Computed values

compound & case & method & remark & Bader charge of Br (with the core hole, counting its charge) [e] & adsorbate's gain of Bader electrons with the core hole (which overstates the charge transfer) \\
\hline
bare Ir(111) & Br atom (bonded to Si) of intact adsorbed SiBr4, coverage 0.98 per nm² & r2SCAN on r2SCAN+rVV10 geometries & at best metastable, as a reacted form is lower; a charge-transfer final state, so the main line may lie higher & -0.01 & 0.78 \\